{"compound": "amorphous WO3", "system": "reaction W-O + H2 → W-H + H-O of one molecule with one W-O bond, at one 1.7 Å bond picked for a low product, with the attacked W bonded to 4 O, and the leaving O to 1 W, with the molecule beside it, before it reacts", "method": "r2SCAN+rVV10", "remark": "a learned potential made the glass; its cells are open ones, with large voids", "q_Bader(attacked W) [e]": 2.89, "Bader charge of the leaving oxygen [e]": -0.83, "QTAIM charge of the molecule's attacking H atom [e]": 0.03, "Bader effective charge of the H atom that undergoes transfer [e]": -0.01}